Compound	Symmetry	System	Method	Remark	Atomic volume [Å³/atom]
BaSrTi2O6	Amm2	-	rigid-ion Morse (force field)	doubtful	12.4
MoFeCu2	No. 47	-	MACE-MPA-0 (machine-learned potential)	-	12.9
TiTaSi2	No. 71	(010) biaxial strain, ε = +1%	DFT (PBE)	-	15.5
Hg3Zn3SeTe5	P3m1	+0.5% biaxial strain in the (0001) plane	PET-OMAD-S (machine-learned potential)	-	30.5
TlGaSeTe	No. 6	-	MACE-MPA-0 (machine-learned potential)	-	30.6
Cd3SSeTe	No. 156	(0001) biaxial strain, ε = -1.5%	DFT (PBEsol)	-	28.4
PbHf3C3Sn	No. 156	under an applied pressure of 6 GPa	PET-OMAD-S (machine-learned potential)	-	17.9
Ag2HfWO6	C2	-	PET-OMat-S (machine-learned potential)	-	16.9